Calculated properties

When interstitial O near the interface of amorphous HfO2 on amorphous In2O3 (1.4 Å into the amorphous In2O3 from interface 1, bonded to 2 In + 1 O at charge +2, bonded to 4 In at charge -2) is calculated with r²SCAN (remark: one site in one model; not converged with the cell's size; the same calculation in HSE06 missed its lab check), the Hubbard U of the defect level, U_eff, with q = -1 as the middle charge state is -0.71 eV.

We ran TASK on an Al vacancy near the interface of pseudomorphic Al0.5Ga0.5N on GaN(0001) (3.5 Å into the Al0.5Ga0.5N from interface 2, the N face, (000-1), of GaN against Al0.5Ga0.5N, at a site bonded to 4 N) (remark: one site in one model; the defect moves or rebonds away from this site; not converged with the cell's size; a broken-symmetry spin state; the same calculation in HSE06 missed its lab check) and found that its Hubbard U of the defect level, U_eff, with q = +2 as the middle charge state is -0.76 eV.

We ran TASK on In on Si's site near the interface of amorphous SiO2 on amorphous InGaZnO4 (2.1 Å into the amorphous SiO2 from interface 2, at a site bonded to 4 O) (remark: one site in one model; includes a wider rearrangement of the stack; involves a charge at which the stack's own anions bond to each other; not converged with the cell's size; the same calculation in HSE06 missed its lab check) and found that its Hubbard U of the defect level, U_eff, with q = 0 as the middle charge state is -0.43 eV.

We ran HSE on an O vacancy near the polar 4H-SiC/SiO$_{2}$ interfaces (model 3) (0.6 Å into the amorphous SiO2 from interface 2, the C face, (000-1), of 4H-SiC against SiO2, at a site bonded to 1 C + 1 Si) (remark: one site in one model; not converged with the cell's size; this method missed its lab check) and found that its Hubbard U of the defect level, U_eff, with q = +1 as the middle charge state is -1.36 eV.

We ran r²SCAN on interstitial H near the interface of Al2O3 on cation-terminated In0.5Ga0.5As(001) (7.3 Å into the In0.5Ga0.5As from interface 1, the upper cation-terminated (001) face of In0.5Ga0.5As against Al2O3, bonded to 1 As at charge +1, bonded to 1 Ga at charge -1) (remark: one site in one model; the same calculation in HSE06 missed its lab check) and found that its Hubbard U of the defect level, U_eff, with q = 0 as the middle charge state is -0.52 eV.

We ran HISS on N on O's site near the interface of SiO2 on the polar faces of Al0.25Ga0.75N (2.5 Å into the amorphous SiO2 from interface 2, the N face, (000-1), of Al0.25Ga0.75N against SiO2, at a site bonded to 2 Si) (remark: one site in one model; includes a wider rearrangement of the stack; not converged with the cell's size; the same calculation in HSE06 missed its lab check) and found that its Hubbard U of the defect level, U_eff, with q = +2 as the middle charge state is 0.83 eV and its Hubbard U of the defect level, U_eff, with q = +1 as the middle charge state is 0.37 eV.

When a Si vacancy near the SiO$_{2}$/Si$_{0.5}$Ge$_{0.5}$(001) interface (Si$_{0.5}$Ge$_{0.5}$ strained to Si) (0.6 Å into the amorphous SiO2 from interface 1, at a site bonded to 1 Ge + 2 O + 1 Si) is calculated with HISS (remark: one site in one model; its rebonding leaves an atom further out short of a bond; not converged with the cell's size; the same calculation in HSE06 missed its lab check), the Hubbard U of the defect level, U_eff, with q = -1 as the middle charge state is 0.74 eV.

When a germanium vacancy (V_Ge) in the vicinity of the Ge(001)-GeO$_{2}$ interface (7.9 Å into the Ge from interface 1, at a site bonded to 4 Ge) is calculated with r²SCAN (remark: one site in one model; a nearby site is lower; a lower state of another sort isn't counted; not converged with the cell's size; the same calculation in HSE06 missed its lab check), the Hubbard U of the defect level, U_eff, with q = -3 as the middle charge state is 0.24 eV.